DFT results

At the r²SCAN+rVV10 level, Ba5V5O14 (P-3m1) shows a formation energy of -3.04 eV/atom.

According to DFT (r2SCAN), trigonal SrRhO₆I (P312, #149) has a formation energy of -1.33 eV/atom.

According to hybrid DFT (HSE06), BaSrPt (F-43m) (remark: doubtful: it includes the strain energy of another functional's geometry) has a formation energy of -0.64 eV/atom.

At the DFT (LDA) level, monoclinic Ag₄CdGe₂S₇ (Cc, #9) (remark: doubtful: it includes the strain energy of another functional's geometry) shows a formation energy of -0.35 eV/atom.

According to r²SCAN+SOC, Sr2Ca2Pt2Pd (R3m) has a formation energy of -0.72 eV/atom.

At the OFR2 level, orthorhombic W₅Ta₃Mo (Imm2, #44) (remark: doubtful: it includes the strain energy of another functional's geometry) shows a formation energy of -0.09 eV/atom.

According to RPA@r²SCAN, Cs2LiAlH6 (Fm-3m) (remark: doubtful: it includes the strain energy of another functional's geometry) has a formation energy of -0.32 eV/atom.

At the SevenNet-l3i5 (machine-learned potential) level, tetragonal RhCo₂Ni (I4/mmm, #139) shows a formation energy of 0.04 eV/atom.

At the DFT (r2SCAN) level, rhombohedral CuIrS₂ (R3̄m, #166) shows a formation energy of -0.40 eV/atom.

At the hybrid DFT (HSE06) level, Fr2TaOCl5 (I4mm) shows a formation energy of -2.00 eV/atom.

According to DFT-PBEsol, rhombohedral Rh₃Al₄ (R3̄m, #166) has a formation energy of -0.91 eV/atom.

According to PET-OMAD-S (machine-learned potential), rhombohedral AuAg₄ (R3̄m, #166) has a formation energy of -0.02 eV/atom.

According to SevenNet-0 (machine-learned potential), orthorhombic ZrIrSi (Pnma, #62) has a formation energy of -1.11 eV/atom.

According to r²SCAN+SOC, tetragonal FrTl₂Cl₃ (I4/mmm, #139) (remark: doubtful: it includes the strain energy of another functional's geometry) has a formation energy of -1.41 eV/atom.

At the DFT (r2SCAN) level, Cd2Pb3Sn3S8 (Pmm2) shows a formation energy of -0.55 eV/atom.

At the PET-MAD-S 1.6 (machine-learned potential) level, tetragonal Ag₄Cu (P4/mmm, #123) shows a formation energy of 0.05 eV/atom.

According to DFT-PBEsol, hexagonal TiBiSe₂ (P6̄m2, #187) has a formation energy of -0.82 eV/atom.

According to DFT (r2SCAN), TiNb2Mo3 (P4/mmm) has a formation energy of -0.09 eV/atom.

According to PET-OMat-S (machine-learned potential), tetragonal Hf₂Zn (I4/mmm, #139) has a formation energy of -0.19 eV/atom.

According to PET-OMAD-S+D3(BJ) (machine-learned potential), monoclinic Sb₂ScBiSe₃Te₃ (Pm, #6) has a formation energy of -0.54 eV/atom.

According to WC, Ga4BNP4 (Cm) (remark: doubtful: it includes the strain energy of another functional's geometry) has a formation energy of -0.31 eV/atom.

According to PET-OMat-S (machine-learned potential), monoclinic Cu₂In₂Se₃S (C2, #5) has a formation energy of -0.45 eV/atom.

According to DFT-PBEsol, Ti4Co16CuNi3 (P-43m) has a formation energy of -0.12 eV/atom.

According to SCAN+rVV10, monoclinic AlIn₅Ga₂Te₂Se₆ (Pm, #6) (remark: doubtful: it includes the strain energy of another functional's geometry) has a formation energy of -0.53 eV/atom.

According to hybrid DFT (HSE06), orthorhombic MnCo₂Ga₈ (Cmmm, #65) (remark: doubtful: it includes the strain energy of another functional's geometry) has a formation energy of -0.04 eV/atom.

According to r²SCAN+D4, orthorhombic In₂Al₂GaP₄As (Imm2, #44) (remark: doubtful: it includes the strain energy of another functional's geometry) has a formation energy of -0.52 eV/atom.

At the PET-MAD-S 1.6 (machine-learned potential) level, ZrGa2Al3 (C2/c) shows a formation energy of -0.32 eV/atom.

At the DFT (r2SCAN) level, monoclinic Sc₄Ga₂Ge₃O₁₅ (Cc, #9) shows a formation energy of -2.72 eV/atom.

At the PET-OMat-S+D3(BJ) (machine-learned potential) level, Zr2TiS3Se3 (Cm) shows a formation energy of -1.40 eV/atom.

According to hybrid DFT (HSE06), tetragonal Pd₅AgZn₄ (P4/mmm, #123) (remark: doubtful: it includes the strain energy of another functional's geometry) has a formation energy of -0.63 eV/atom.

At the DFT-PBEsol level, monoclinic CsRb₃Pd₂Se₄ (Cm, #8) shows a formation energy of -0.89 eV/atom.

At the DFT-PBEsol level, trigonal Sr₅Nb₄O₁₅ (P3̄m1, #164) shows a formation energy of -3.05 eV/atom.